Computed values

[HSE06] VS2Br2 (space group P-1): calculated band gap = 2.5 eV
[HSE06] LiCd2InS4 (space group Cm): calculated band gap = 2.3 eV
[r2SCAN+rVV10] Rb2LaPaSe4 (space group P2/m): net moment = 0.0 μB/atom
[r2SCAN] MgSe2 (space group R-3m): electrons per atom (filled shells, Se 4p) = 4.7, band centre from the valence band top (filled shells, Se 4p) = -2.90 eV